When O3 on the (111) surface of iridium precovered with 2.9 PF3 species per nm² (periodic surface cell of 1.03 square nanometres) is calculated with RPBE//rev-vdW-DF2 (remark: the same calculation in rev-vdW-DF2 missed its lab check on clean surfaces; a stray imaginary mode, so a lower structure may lie near; an adsorbed state may be short-lived; it may split as it lands), the adsorption energy (negative if bound) is -1.59 eV and the change in adsorption energy from the clean surface (positive if weaker) is 0.16 eV. We ran r²SCAN+rVV10//rev-vdW-DF2 on AlClI2 adsorbed on Al-terminated D023-ZrAl3(110) (remark: the same calculation in rev-vdW-DF2 missed its lab check; some starts fell apart, so it may be short-lived) and found that its adsorption energy (negative if bound) is -2.61 eV and its formation energy (against Al(s), HCl(g), HI(g) and H2(g)) is -5.53 eV. We ran r²SCAN+rVV10//rev-vdW-DF2 on Ti(N(CH3)2)2Cl2 adsorbed on Si-terminated C54-TiSi2(111) precovered with 8.8 Si per nm² (periodic surface cell of 1.36 square nanometres) (remark: the same calculation in rev-vdW-DF2 missed its lab check on clean surfaces) and found that its adsorption energy (negative if bound) is -1.00 eV. We ran rev-vdW-DF2 on SiCl2I2 adsorbed on Si-terminated HfSi(210) (axes b < c < a) (remark: this method missed its lab check; a pose with a barely broken bond is lower; some starts fell apart, so it may be short-lived) and found that its adsorption energy (negative if bound) is -2.32 eV and its formation energy (against HCl(g), SiH4(g), HI(g) and H2(g)) is -5.18 eV. When AlI3 adsorbed on Al-terminated NiAl(100) is calculated with r²SCAN+rVV10//rev-vdW-DF2 (remark: the same calculation in rev-vdW-DF2 missed its lab check; some starts fell apart, so it may be short-lived), the adsorption energy (negative if bound) is -3.19 eV and the formation energy (against Al(s), HI(g) and H2(g)) is -6.02 eV. We ran optB88-vdW//rev-vdW-DF2 on CuI adsorbed on Al-terminated θ-CuAl2(001) precovered with 15.7 Al per nm² (periodic surface cell of 1.46 square nanometres) (remark: the same calculation in rev-vdW-DF2 missed its lab check on clean surfaces; the surface itself rearranges; it may split as it lands) and found that its adsorption energy (negative if bound) is -3.40 eV and its change in adsorption energy from the clean surface (positive if weaker) is -0.22 eV. When NH2-adsorbed slab of hydroxylated tetragonal SrTiO3(001), SrO-ended, with 3.3/nm² OH bridging pairs of Sr and 3.3/nm² lattice OH (0.83 intact molecules per nm²) is calculated with r²SCAN+rVV10 (remark: not checked against measurements; the real surface's reconstruction is left out; the surface is metastable, as it has a lower form), the adsorption energy (negative if bound) is -0.73 eV. When MeOH adsorbed on GaAs(100)-(2×2), ending in As dimers with one H each (coverage 0.78 per nm², intact) is calculated with HSE06-D3//r²SCAN+rVV10 (remark: not checked against measurements), the adsorption energy (negative if bound) is -0.42 eV. When InMe3 adsorbed on hydroxylated α-Al2O3(0001), with 5.1 terminal OH and 5.1 bridging OH per nm² (0.73 intact molecules per nm²) is calculated with ωB97M-V//r²SCAN+rVV10 (remark: not checked against measurements; partly dissociated, with a bond stretched by over 18%; a bond of the surface opens), the adsorption energy (negative if bound) is -0.98 eV. We ran RPBE//rev-vdW-DF2 on (CH3)3CNH2 adsorbed on Mo(110) precovered with 10.7 CO per nm² (1.12 nm² cell) (remark: the same calculation in rev-vdW-DF2 missed its lab check on clean surfaces) and found that its adsorption energy (negative if bound) is 0.04 eV. We ran rev-vdW-DF2 on SiCl4 adsorbed on Si-terminated MnP-type RhSi(011) (axes b < a < c) precovered with 3.8 PF3 per nm² (1.58 nm² cell) (remark: this method missed its lab check on clean surfaces) and found that its adsorption energy (negative if bound) is -0.41 eV and its change in adsorption energy from the clean surface (positive if weaker) is 0.02 eV. We ran RPBE//rev-vdW-DF2 on H2 adsorbed on the Al-terminated RuAl(100) surface pre-covered by 5.6 Cl nm⁻² (periodic surface cell of 1.07 square nanometres) (remark: the same calculation in rev-vdW-DF2 missed its lab check on clean surfaces; the search may have missed a lower arrangement of the layer) and found that its adsorption energy (negative if bound) is 0.02 eV and its change in adsorption energy from the clean surface (positive if weaker) is 0.01 eV.